monoclinic Ga2S3 in Cc by full matrix elements in PBEsol, on HSE06's bands → μ_e from full e–ph matrix elements 160 cm2/V·s
ZnAlSbTe in R3m, no. 160 by full matrix elements in PBEsol, on HSE06's bands (remark: not converged) → μ_e from full e–ph matrix elements 1100 cm2/V·s
perovskite dysprosium orthogallate by full matrix elements in PBEsol, on HSE06's bands → μ_e from full e–ph matrix elements 120 cm2/V·s
ZnBeO2 in I-42d, no. 122 by full matrix elements in PBEsol, on HSE06's bands → μ_e from full e–ph matrix elements 190 cm2/V·s
MgGa2SnN4 in Pmn2_1, no. 31, carriers: electrons by full matrix elements in PBEsol, on HSE06's bands → μ_e from full e–ph matrix elements 1300 cm2/V·s
LiErCl4 in P2/c, no. 13 by full matrix elements in PBEsol, on HSE06's bands → μ_e from full e–ph matrix elements 4 cm2/V·s
calcite-type lutetium orthoborate by full matrix elements in PBEsol, on HSE06's bands → μ_e from full e–ph matrix elements 55 cm2/V·s
Cu2GaBSe4 in I-4, no. 82 by full matrix elements in PBEsol, on HSE06's bands → μ_e from full e–ph matrix elements 1400 cm2/V·s
Ag2GeS3 in Cc by full matrix elements in PBEsol, on HSE06's bands → μ_e from full e–ph matrix elements 460 cm2/V·s
MgZn3Se4 in I-42m, no. 121 by full matrix elements in PBEsol, on HSE06's bands → μ_e from full e–ph matrix elements 600 cm2/V·s
CsCuAu2S2 in C2/m, no. 12 by full matrix elements in PBEsol, on HSE06's bands → μ_e from full e–ph matrix elements 100 cm2/V·s
CaAl2P2 in P6_3/mmc, no. 194 by full matrix elements in PBEsol, on HSE06's bands → μ_e from full e–ph matrix elements 150 cm2/V·s, hole mobility calculated with full matrix elements 370 cm2/V·s
Ca3Al2P4 in C2/c, no. 15 by full matrix elements in PBEsol, on HSE06's bands → μ_e from full e–ph matrix elements 36 cm2/V·s, hole mobility calculated with full matrix elements 99 cm2/V·s
Sr2GeSe2S2 in Ama2, no. 40 by full matrix elements in PBEsol, on HSE06's bands → μ_e from full e–ph matrix elements 38 cm2/V·s, hole mobility calculated with full matrix elements 9 cm2/V·s
BaCdS2 in Pnma, no. 62 by full matrix elements in PBEsol, on HSE06's bands → μ_e from full e–ph matrix elements 55 cm2/V·s
Bi2OSe2 in P4/nmm, no. 129 by full matrix elements in PBEsol, on HSE06's bands → μ_e from full e–ph matrix elements 430 cm2/V·s